DFT results

rVV10 gives HfSnPt2Se8 (P2/m) (-1.2% uniaxial deformation along [100]) a lowest ω_opt(Γ) (< 0 if imaginary) of -65.49 cm⁻¹. vdW-DF3-opt1 gives Y2ScInN4 (P4/mmm) (ε_biax = +3% in the (001) plane, all other strains zero) a lowest ω_opt(Γ) (< 0 if imaginary) of -224.0 cm⁻¹. PBEsol gives NiO (P42/mmc) a lowest ω_opt(Γ) (< 0 if imaginary) of 215.8 cm⁻¹. HSE06 gives BaHgIn3 (I-4m2) a lowest ω_opt(Γ) (< 0 if imaginary) of 27.88 cm⁻¹.